Meep, on r²SCAN run on TaSnS2 in P6_3/mmc finished: extinction ratio of the wire-grid polariser at a wavelength of 248 nm = 53.6 dB, WGP transmission T (λ = 248 nm) = 42 %
Meep, on r²SCAN+rVV10 run on Hf4AsN4Cl2 in R-3m, gap: HSE06, wavelength: 248, period: 100, width: 30, height: 150 finished: extinction ratio of the wire-grid polariser at a wavelength of 248 nm = 40.3 dB, WGP transmission T (λ = 248 nm) = 42 %
Meep, on r²SCAN run on Al3Zr2Hf2C6 in P6_3/mmc finished: extinction ratio of the wire-grid polariser at a wavelength of 248 nm = 53.4 dB, WGP transmission T (λ = 248 nm) = 42 %
Meep, on r²SCAN run on Ru2TcRe3B9 in P3m1 finished: extinction ratio of the wire-grid polariser at a wavelength of 248 nm = 40.5 dB, WGP transmission T (λ = 248 nm) = 40 %
Meep, on r²SCAN+U with the gap of HSE06 run on 2H-CoCuO2 finished: extinction ratio of the wire-grid polariser at a wavelength of 248 nm = 48.4 dB, WGP transmission T (λ = 248 nm) = 39 %
Meep, on r²SCAN+D4 run on Hf2Zr2AsN4Br2 in R-3m finished: extinction ratio of the wire-grid polariser at a wavelength of 248 nm = 51.3 dB, WGP transmission T (λ = 248 nm) = 40 %
Meep, on r²SCAN+D4 run on Nb2Ta2C3S2 in R3m finished: extinction ratio of the wire-grid polariser at a wavelength of 248 nm = 38.7 dB, WGP transmission T (λ = 248 nm) = 42 %
Meep, on r²SCAN+rVV10 with the gap of HSE06 run on MgIn2Te4 in I-4 finished: extinction ratio of the wire-grid polariser at a wavelength of 248 nm = 43.2 dB, WGP transmission T (λ = 248 nm) = 41 %
Meep, on r²SCAN with the gap of HSE06 run on delafossite RhAgO2 in R-3m finished: extinction ratio of the wire-grid polariser at a wavelength of 248 nm = 44.9 dB, WGP transmission T (λ = 248 nm) = 41 %
Meep, on r²SCAN with the gap of HSE06 run on BaSrTi2O6 (BST50) in P4/mmm finished: extinction ratio of the wire-grid polariser at a wavelength of 248 nm = 23.3 dB, WGP transmission T (λ = 248 nm) = 48 %